Q: What does r2SCAN give for a neutral N vacancy (V_N) (next to 4 Mo and 2 W) in WMoN2 in #26 (32 atoms per supercell)?
A: The density of states N(E) averaged over approximately E_F ± 0.4 eV is 0.376 states/eV per atom.

Q: What does r2SCAN+D3(BJ) give for La substituting for Y in YBr in P-3m1 (5.56% La) (remark: doubtful: the cells may differ in a second way, such as a distortion that only some of them made, so their differences needn't come from the stated change)?
A: The density of states N(E) averaged over approximately E_F ± 0.4 eV is 0.876 states/eV per atom.

Task: estimate the r2SCAN result for NbTiS4 in #31.
Answer: density of states N(E) averaged over approximately E_F ± 0.4 eV 0.434 states/eV per atom

Q: What does PBE give for a substitutional Ir impurity at the Pt site (Ir_Pt) in PtCuAl2 in #123 (x_Ir = 25%)?
A: The density of states N(E) averaged over approximately E_F ± 0.4 eV is 0.280 states/eV per atom.

Q: What does optB88-vdW give for a substitutional Bi impurity at the Ta site (Bi_Ta) (6-fold site) in W2Ta2S3Te3Se2 in #156 (x_Bi = 25%)?
A: The density of states N(E) averaged over approximately E_F ± 0.4 eV is 0.478 states/eV per atom.

Q: What does PBEsol give for a neutral Mo-on-Hf antisite (6-fold site) in HfMoN2 in P3 (36-atom cell)?
A: The density of states N(E) averaged over approximately E_F ± 0.4 eV is 0.304 states/eV per atom.

Task: estimate the PBE result for a substitutional Pd impurity at the Ru site (Pd_Ru) (next to 4 Al, 4 Ru and 4 Ti) in Ti2Ru3Al3 in #115 (1 in every 12 substituted).
Answer: density of states N(E) averaged over approximately E_F ± 0.4 eV 0.649 states/eV per atom

Task: estimate the PBE result for a neutral Al vacancy (V_Al) in RuAl2B6 in #166 (36 atoms per supercell).
Answer: density of states N(E) averaged over approximately E_F ± 0.4 eV 0.249 states/eV per atom

Task: estimate the PBEsol result for HfSeTe in #187.
Answer: density of states N(E) averaged over approximately E_F ± 0.4 eV 0.449 states/eV per atom

Task: estimate the PBE result for a neutral Ni-on-Co antisite (site 1 of 2) in Co3NiSi8 in I4/mmm (24-atom cell).
Answer: density of states N(E) averaged over approximately E_F ± 0.4 eV 0.235 states/eV per atom

Q: What does SCAN give for A15 Ta3Si (remark: doubtful)?
A: The density of states N(E) averaged over approximately E_F ± 0.4 eV is 0.861 states/eV per atom.

Task: estimate the PBE+D3(BJ) result for a neutral Te vacancy (V_Te) (site 1 of 6) in BaZrTe6 in #38 (32 atoms per supercell).
Answer: density of states N(E) averaged over approximately E_F ± 0.4 eV 0.386 states/eV per atom

Task: estimate the r2SCAN+rVV10 result for a neutral Se vacancy (V_Se) (next to 1 Pt and 2 Ti) in TiPtSe2Te2 in #6 (24 atoms per supercell).
Answer: density of states N(E) averaged over approximately E_F ± 0.4 eV 0.316 states/eV per atom

Q: What does PBE give for a substitutional O impurity at the N site (O_N) (site 1 of 3) in Ti4AlN5 in #166 (x_O = 20%)?
A: The density of states N(E) averaged over approximately E_F ± 0.4 eV is 0.345 states/eV per atom.

Q: What does r2SCAN give for a neutral Ti vacancy (V_Ti) in Hf2TiC3 in #164 (24 atoms per supercell)?
A: The density of states N(E) averaged over approximately E_F ± 0.4 eV is 0.266 states/eV per atom.

Task: estimate the PBE+D3 result for a substitutional Sn impurity at the In site (Sn_In) (site 3 of 3) in Ag7In3 in #156 (x_Sn = 11.1%) (remark: doubtful).
Answer: density of states N(E) averaged over approximately E_F ± 0.4 eV 0.346 states/eV per atom

Task: estimate the LDA result for BaPbGe2 in C2/m (remark: doubtful).
Answer: density of states N(E) averaged over approximately E_F ± 0.4 eV 0.452 states/eV per atom

Task: estimate the PBEsol result for a neutral Al vacancy (V_Al) (10-fold site) in YCu4Al8 in #71 (26 atoms per supercell).
Answer: density of states N(E) averaged over approximately E_F ± 0.4 eV 0.267 states/eV per atom

Q: What does PBE+D4 give for Ag in #225 (remark: doubtful: the k-mesh, or the interpolation on it, may be too coarse)?
A: The density of states N(E) averaged over approximately E_F ± 0.4 eV is 0.314 states/eV per atom.

Task: estimate the PBE+D3(BJ) result for a neutral Ti vacancy (V_Ti) (next to 6 Se) in TiSeS in #164 (24 atoms per supercell).
Answer: density of states N(E) averaged over approximately E_F ± 0.4 eV 0.461 states/eV per atom

Q: What does PBEsol give for a substitutional As impurity at the Si site (As_Si) (next to 6 Co, 1 Ru and 6 Si) in Co3RuSi4 in #146 (1 in every 16 substituted) (remark: doubtful)?
A: The density of states N(E) averaged over approximately E_F ± 0.4 eV is 0.490 states/eV per atom and the spin polarization around the Fermi energy is -18.08 %.

Q: What does r2SCAN give for a substitutional Zr impurity at the Hf site (Zr_Hf) in HfTi2NbN4 in #12 (x_Zr = 16.7%)?
A: The density of states N(E) averaged over approximately E_F ± 0.4 eV is 0.384 states/eV per atom.

Q: What does PBEsol give for a neutral O interstitial (O_i) in Ag9Ga2Sn in #147 (36 atoms per supercell)?
A: The density of states N(E) averaged over approximately E_F ± 0.4 eV is 0.298 states/eV per atom.

Q: What does r2SCAN+SOC give for Mo3Ag in #10?
A: The density of states N(E) averaged over approximately E_F ± 0.4 eV is 0.728 states/eV per atom.

Q: What does vdW-DF-cx give for TiMoSSe3 in #156?
A: The density of states N(E) averaged over approximately E_F ± 0.4 eV is 0.259 states/eV per atom.

Task: estimate the PBE+D3(BJ) result for a neutral Si vacancy (V_Si) (next to 1 C) in Si5C in #44 (30 atoms per supercell).
Answer: density of states N(E) averaged over approximately E_F ± 0.4 eV 0.174 states/eV per atom

Task: estimate the PBEsol result for Sn4As3 in #166.
Answer: density of states N(E) averaged over approximately E_F ± 0.4 eV 0.350 states/eV per atom

Task: estimate the TPSS result for a substitutional Zn impurity at the Al site (Zn_Al) in A15 V3Al (1 in every 8 substituted) (remark: doubtful).
Answer: density of states N(E) averaged over approximately E_F ± 0.4 eV 1.421 states/eV per atom, spin polarization around the Fermi energy -3.19 % and total spin moment per cell 5.651 μ_B

Q: What does LDA give for a substitutional Ga impurity at the Si site (Ga_Si) in MnP-type NiSi (1 in every 16 substituted)?
A: The density of states N(E) averaged over approximately E_F ± 0.4 eV is 0.287 states/eV per atom.

Q: What does PBEsol give for W in #229?
A: The density of states N(E) averaged over approximately E_F ± 0.4 eV is 0.482 states/eV per atom.

Q: What does r2SCAN+D4 give for a neutral In vacancy (V_In) (next to 6 Te) in In4Te3 in #166 (28 atoms per supercell)?
A: The density of states N(E) averaged over approximately E_F ± 0.4 eV is 0.394 states/eV per atom.

Q: What does PBE give for a neutral Zn vacancy (Vac_Zn) (next to 2 Ti, 2 V and 8 Zn) in TiVZn6 in #123 (32 atoms per supercell) (remark: doubtful)?
A: The density of states N(E) averaged over approximately E_F ± 0.4 eV is 0.652 states/eV per atom, the spin polarization around the Fermi energy is 0.55 %, the total spin moment per cell is 1.573 μ_B and the maximum spin magnetic moment on a single atom is 1.420 μ_B.